According to r2SCAN+rVV10, ordered AuI₀.₇₅Cl₀.₂₅ (Cmm2, No. 35) has a calculated minimum direct band gap with spin-orbit coupling of 1.58 eV. According to r2SCAN+rVV10, BiKCl₄ (C2/c, No. 15) has a calculated minimum direct band gap with spin-orbit coupling of 3.18 eV. At the r2SCAN+rVV10 level, CeK₂Sb₂S₆ (C2/m, No. 12) shows a calculated minimum direct band gap with spin-orbit coupling of 0.57 eV. According to r²SCAN, CaSb2O4 (P42/mbc) has a calculated minimum direct band gap with spin-orbit coupling of 2.94 eV. At the r²SCAN level, Sn₂RuNiNb₂ (I4̄2d, No. 122) shows a calculated minimum direct band gap with spin-orbit coupling of 0.65 eV. According to r²SCAN, In₂RaF₈ (C2/m, No. 12) has a calculated minimum direct band gap with spin-orbit coupling of 4.50 eV. According to r2SCAN+rVV10, ordered K₀.₅Li₀.₅SnCl₃ (P1, No. 1) has a calculated minimum direct band gap with spin-orbit coupling of 3.37 eV. At the r2SCAN+rVV10 level, monoclinic SnK₂Cl₆ shows a calculated minimum direct band gap with spin-orbit coupling of 3.26 eV. According to r2SCAN+rVV10, Cs2Li2SnBr6 (C2/m) has a calculated minimum direct band gap with spin-orbit coupling of 3.40 eV. At the r2SCAN+rVV10 level, PdCs₂ICl₃ (Amm2, No. 38) shows a calculated minimum direct band gap with spin-orbit coupling of 1.39 eV. At the r²SCAN level, TaK₃O₄ (I4̄2m, No. 121) shows a calculated minimum direct band gap with spin-orbit coupling of 4.03 eV. At the r²SCAN level, ordered Cs₀.₅K₁.₅MgSn (Pm, No. 6) shows a calculated minimum direct band gap with spin-orbit coupling of 0.62 eV.